Simulation summary

Compound & Space group & System & Functional & Remark & Result \\
\hline
amorphous HfO$_2$ with 6.7 F atoms/nm² & - & C atom (bonded to 3 H and C; one of 2 alike) of intact adsorbed iPrOH, adsorption density 0.84 nm⁻² & HSE06 ΔSCF on r2SCAN+rVV10 geometries & not checked against measurements; one small patch, and a learned potential made the glass; the surface is metastable, as it has a lower form; a bond of the surface opens & core-level C 1s binding-energy shift relative to C bonded to 3 H and C in gaseous iPrOH, a mean over 2 such atoms 0.21 eV \\
Pca2₁ Hf$_{0.5}$Zr$_{0.5}$O$_2$ with 3.12% Sr on cation sites, compensated by vacancies on 1.56% of O sites & - & film constrained in plane to the (111) net of the polar phase, biaxially strained by -2%, own lowest-energy orientation, alloy modeled by one Zr$_{16}$Hf$_{15}$SrO$_{63}$ SQS & DFT (r2SCAN) & not checked against measurements & computed energy gap (counting any defect levels) 4.12 eV \\
reaction [Ti(C$_2$O$_4$)$_2$(OH)$_2$]²⁻ + C$_2$H$_2$O$_4$ ⇌ [Ti(C$_2$O$_4$)$_3$]²⁻ + 2 H$_2$O in aqueous solution & - & ligand, in any protonation state: oxalate & ωB97M-V/SMD//B3LYP-D4 with 12 explicit outer waters & not checked against measurements, and ωB97M-V/SMD's mean absolute error on binding constants is 2.5 log units & log K at 25 °C 0.2; standard reaction free energy ΔG° at 25 °C -1.1 kJ mol⁻¹ \\
amorphous InGaZnO4 with 6.9 OH per nm² & - & reaction O-ZnCl* + H2O → O-Zn(OH)* + HCl (co-reactant's ligand exchange; following O-H* + ZnCl2 → O-ZnCl* + HCl; the grafted Zn is bonded to one O and one OH of the surface), 1.16 nm² cell & r2SCAN+rVV10 & one patch of a glass that a learned potential made & change in outward dipole moment per cell from the pre-reaction to the post-reaction surface (any gaseous product removed) 0.30 e Å \\
oxygen interstitial in the subsurface region of NiAl(100) (Al-terminated) & - & most stable subsurface site at depths of 2.15 to 4.3 Å, 1.5 O per nm² & r2SCAN+rVV10 on rescaled rev-vdW-DF2 geometries & the same calculation in rev-vdW-DF2 missed its lab check on pure metals; the clean slab may be magnetic & absorption energy (O referenced to gas-phase H$_2$O − H$_2$, negative = exothermic) 1.46 eV \\
monoclinic ZrO2 & P21/c & Nb on Zr's site next to Y on Zr's site, charge -1, spin 1/2, about C1 symmetry, nucleus: O with 1 Nb at 2.01 Å, 1 Zr at 2.02 Å and 1 Y at 2.19 Å, 2.01 Å from the atom with the most spin & hybrid DFT (HSE06) & - & ¹⁷O A$_{iso}$ 2.49 MHz; anisotropic part b of the ¹⁷O hyperfine interaction (A∥ = a$_{iso}$ + 2b) -2.03 MHz; nuclear quadrupole coupling constant of ¹⁷O 1.61 MHz; quadrupole asymmetry parameter 0.86; site spin magnetisation (Voronoi-cell integration) 0.011 electrons; site-projected net spin of p character (PAW sphere) -0.004 electrons \\
sinoite (disilicon dinitride oxide) & - & Cr$_{Si}$ defect, charge -1, spin 3/2, about C1 symmetry, nucleus: Si with 1 O at 1.63 Å and 3 N at 1.67 to 1.74 Å, 3.06 Å from the atom with the most spin & DD-PBE0 on HSE06 geometries & - & site spin magnetisation (Voronoi-cell integration) 0.007 electrons \\
reaction Cu(hfac)(cod)* → Cu(cyclo[CCH2CH2CHCHCH2CH2CH])(hfac)* + H* on Al-terminated θ-CuAl2(001) precovered with 15.9 Al per nm² & - & 1.83 nm² cell, cod: 1,5-cyclooctadiene, hfac: hexafluoroacetylacetonate & rev-vdW-DF2 & this method missed its lab check on clean surfaces' barriers; the surface itself rearranges; the clean surface was searched harder than the layer; it binds differently on the clean surface & transition-state destabilization relative to the clean surface, both energies referenced to the gas (positive = less stable) 0.34 eV \\